Compound & Space group & Method & Hole mass (harmonic mean over directions) [m_e] \\
\hline
CaCd$_{2}$Zn$_{2}$Te$_{5}$ & #44 & LDA & 0.581 \\